compound; symmetry; case; theory; remark; maximum local spin moment [Bohr magnetons]
Tl₂ReCl₂Br₄(110) surface; #12; d_slab = 11.5 Å; HISS; not the ground state; 2.180
plutonium trichloride (PuCl₃); #176; -; mTASK; -; 5.093
vanadium oxydifluoride (VOF₂); #34; -; OFR2; -; 1.016
RhFeNi₂O₆; #146; -; DFT (PBEsol); -; 1.352
SmMoO₄Cl; #12; -; DFT (PBEsol); -; 4.956
Fr₃IrF₆; #225; neutral F vacancy defect, 30-atom supercell; EV93; doubtful: differences from other cells or methods may come from unequal k-meshes, smearings or other settings; 0.705
InGaAl2P4; R3m; neutral Ga vacancy, 32-atom cell; DFT (PBEsol); -; 0.176
VAlO₃; #11; -; PBEsol+U; not the ground state; 1.940
Ge₃Si₅; #121; neutral Si vacancy defect (next to 3 Ge and 1 Si), 64-atom supercell; hybrid DFT (HSE06); -; 0.213
Sr₂OTe; #129; Bi replacing Te, 1-in-8 replacement; HISS; doubtful: differences from other cells or methods may come from unequal k-meshes, smearings or other settings; 0.546
Ti₄CrAlN₂; #187; -; hybrid DFT (HSE06); -; 3.319
LiFeTi₂O₆; #146; -; DFT (r2SCAN); not the ground state; 4.017
KSmF₄; #62; -; HSEsol; -; 4.891
K₂VCl₃F(010) surface; #71; d_slab = 4.9 Å; r²SCAN+rVV10; not the ground state; 2.393
NaLi₂CrO₄; #121; -; AM05; -; 0.887
RbMg4Sb3; P4/mmm; neutral Sb vacancy (4-fold site), 32-atom cell; DFT (r2SCAN); -; 0.085